Q: What does transition-state theory on r2SCAN+rVV10 with PBEsol's prefactor give for Au/Hf(0001) (single adatom, B step, triangular microfacet) (remark: this method missed its lab check on barriers; the program warned about an electronic state; the slab's magnetism may be an artefact; the prefactor is assumed, and may be tenfold off)?
A: The push-out rate per path for descending the step at 25 °C is 9.4 s⁻¹, the push-out rate per path for descending the step at 100 °C is 1600 s⁻¹, the push-out rate per path for descending the step at 250 °C is 590000 s⁻¹ and the push-out rate per path for descending the step at 400 °C is 1.5e+07 s⁻¹.

Task: estimate the transition-state theory on r2SCAN+rVV10 with PBEsol's prefactor result for a single Mg adatom at a B step (with a triangular microfacet) of Rh(111) (remark: this method missed its lab check on barriers; the slab's magnetism may be an artefact; the prefactor is assumed, and may be tenfold off).
Answer: push-out rate per path for descending the step at 25 °C 11 s⁻¹, push-out rate per path for descending the step at 100 °C 2200 s⁻¹, push-out rate per path for descending the step at 250 °C 880000 s⁻¹ and push-out rate per path for descending the step at 400 °C 2.4e+07 s⁻¹

Q: What does transition-state theory on RPBE with r2SCAN+rVV10's prefactor give for Sb adatom at a close-packed Au(100) step (remark: the same calculation in r2SCAN+rVV10 missed its lab check on barriers; the prefactor is assumed, and may be tenfold off)?
A: The push-out rate per path for descending the step at 25 °C is 0.034 s⁻¹, the push-out rate per path for descending the step at 100 °C is 20 s⁻¹, the push-out rate per path for descending the step at 250 °C is 29000 s⁻¹ and the push-out rate per path for descending the step at 400 °C is 1.7e+06 s⁻¹.

Task: estimate the transition-state theory on RPBE result for a single Bi adatom at an A step (with a square microfacet) of Ni(111) (remark: the same calculation in r2SCAN+rVV10 missed its lab check on barriers; the prefactor is assumed, and may be tenfold off).
Answer: push-out rate per path for descending the step at 25 °C 39000 s⁻¹, push-out rate per path for descending the step at 100 °C 1.2e+06 s⁻¹, push-out rate per path for descending the step at 250 °C 6.1e+07 s⁻¹ and push-out rate per path for descending the step at 400 °C 5.4e+08 s⁻¹

Task: estimate the transition-state theory on r2SCAN+rVV10 with PBEsol's prefactor result for Ni adatom at a close-packed Ta(110) step (remark: this method missed its lab check on barriers; the program warned about an electronic state; the slab's magnetism may be an artefact; the prefactor is assumed, and may be tenfold off).
Answer: push-out rate per path for descending the step at 25 °C 0.40 s⁻¹, push-out rate per path for descending the step at 100 °C 140 s⁻¹, push-out rate per path for descending the step at 250 °C 110000 s⁻¹ and push-out rate per path for descending the step at 400 °C 4.4e+06 s⁻¹

Task: estimate the transition-state theory on RPBE with r2SCAN+rVV10's prefactor result for a single Bi adatom at an A step (with a square microfacet) of Cu(111) (remark: the same calculation in r2SCAN+rVV10 missed its lab check on barriers; the prefactor is assumed, and may be tenfold off).
Answer: push-out rate per path for descending the step at 25 °C 1.3e+09 s⁻¹, push-out rate per path for descending the step at 100 °C 5e+09 s⁻¹ and push-out rate per path for descending the step at 250 °C 2.4e+10 s⁻¹

Task: estimate the transition-state theory on PBEsol with r2SCAN+rVV10's prefactor result for an isolated magnesium adatom at a B step on Mg(0001) (remark: the same calculation in r2SCAN+rVV10 missed its lab check on barriers; the prefactor is assumed, and may be tenfold off; only a scale, as the barrier is under 3 kT).
Answer: push-out rate per path for descending the step at 25 °C 1.3e+12 s⁻¹, push-out rate per path for descending the step at 100 °C 1.3e+12 s⁻¹, push-out rate per path for descending the step at 250 °C 1.4e+12 s⁻¹ and push-out rate per path for descending the step at 400 °C 1.4e+12 s⁻¹

Q: What does transition-state theory on r2SCAN+rVV10 with PBEsol's prefactor give for a single Cu adatom at a B step (with a triangular microfacet) of Pd(111) (remark: this method missed its lab check on barriers; the slab's magnetism may be an artefact; the prefactor is assumed, and may be tenfold off)?
A: The push-out rate per path for descending the step at 25 °C is 2.5e+07 s⁻¹, the push-out rate per path for descending the step at 100 °C is 2.5e+08 s⁻¹, the push-out rate per path for descending the step at 250 °C is 3.4e+09 s⁻¹ and the push-out rate per path for descending the step at 400 °C is 1.4e+10 s⁻¹.

Q: What does transition-state theory on r2SCAN+rVV10 give for a single Co adatom at an A step (with a square microfacet) of Ir(111) (remark: this method missed its lab check on barriers; the prefactor is assumed, and may be tenfold off)?
A: The push-out rate per path for descending the step at 25 °C is 0.0081 s⁻¹, the push-out rate per path for descending the step at 100 °C is 6.5 s⁻¹, the push-out rate per path for descending the step at 250 °C is 13000 s⁻¹ and the push-out rate per path for descending the step at 400 °C is 920000 s⁻¹.

Task: estimate the transition-state theory on RPBE with PBEsol's prefactor result for a single Al adatom at a B step (with a triangular microfacet), with Mn in every second site of its edge, of Al(111) (remark: the same calculation in r2SCAN+rVV10 missed its lab check on barriers; the added element's arrangement is assumed; only a scale, as the barrier is under 3 kT).
Answer: push-out rate per path for descending the step at 25 °C 1e+11 s⁻¹, push-out rate per path for descending the step at 100 °C 1.6e+11 s⁻¹, push-out rate per path for descending the step at 250 °C 2.6e+11 s⁻¹ and push-out rate per path for descending the step at 400 °C 3.5e+11 s⁻¹

Task: estimate the transition-state theory on r2SCAN+rVV10 with PBEsol's prefactor result for a single Ta adatom at a close-packed step of Nb(110) (remark: this method missed its lab check on barriers; the slab's magnetism may be an artefact; the prefactor is assumed, and may be tenfold off).
Answer: push-out rate per path for descending the step at 25 °C 6.7e+08 s⁻¹, push-out rate per path for descending the step at 100 °C 3e+09 s⁻¹, push-out rate per path for descending the step at 250 °C 1.7e+10 s⁻¹ and push-out rate per path for descending the step at 400 °C 4.3e+10 s⁻¹